Computed values

1. tetragonal ScSn3Bi5 in P4/nmm: r²SCAN+rVV10 net spin moment 0.0 μB/atom
2. monoclinic BaC in C2/m: r2SCAN net spin moment 0.0 μB/atom
3. tetragonal ordered Ni3Ge0.5Si0.5 in P4/mmm: r2SCAN (remark: the magnetic order is undecided) net spin moment 0.0 μB/atom
4. trigonal Ca(ClO4)2 in P-3: r2SCAN net spin moment 0.0 μB/atom
5. Ba4TaV3O12 in Immm: r2SCAN (remark: the magnetic order is undecided) net spin moment 0.0 μB/atom
6. monoclinic Cr2SnTe5 in P2_1/m: r²SCAN+rVV10 net spin moment 0.0 μB/atom
7. Cu2TiO5 in Pnnm: r2SCAN net spin moment 0.0 μB/atom
8. rhombohedral Hf2Se5 in R-3m: r²SCAN+rVV10 net spin moment 0.0 μB/atom
9. GdSc3O6 in Pbca: r2SCAN (remark: the magnetic order is undecided) net spin moment 0.0 μB/atom
10. orthorhombic Pd3TiO5 in Cmmm: HSE06 net spin moment 0.0 μB/atom
11. triclinic C20H2O10N20Se18 in P-1: r²SCAN+D4 net spin moment 0.0 μB/atom
12. monoclinic NiV2O5 in Cc: r²SCAN+U net spin moment 0.0 μB/atom